DFT results

gaseous MgCl(NMe2) by PBE0-D3(BJ) -> coordination bond length Mg-Cl, central atom to ligand 2.183 angstrom, coordination bond length Mg-N, central atom to ligand 1.882 angstrom, intrinsic atomic orbital (IAO) charge of the central Mg atom 1.61 e, q(Mg) of the central atom from Bader analysis 1.69 e
gaseous MgCl(NEt2)⁻, doublet, anion of: chloro(diethylamido)magnesium by ωB97X-D3(BJ) -> internuclear separation R(Mg–Cl) 2.319 angstrom, internuclear separation R(Mg–N) 1.965 angstrom, angle between the Mg–Cl and Mg–N bonds 114 °